Calculated properties

- BaCaZrTiO6 (F-43m): HSE computed smallest direct gap 3.893 eV
- HfSiC2 (Pmm2): GGA-PBE (remark: doubtful: it includes the strain energy of another functional's geometry) formation energy 0.41 eV per atom
- Pb2TiSnO6 (I4mm), ε_biax = +1.6% in the (001) plane: MACE-MPA-0 (machine-learned potential) volume 13.7 Å³ per atom
- RuTa2NbO8 (Cmmm): MACE-MPA-0 (machine-learned potential) (remark: without LO-TO splitting) highest zone-center phonon 633 cm⁻¹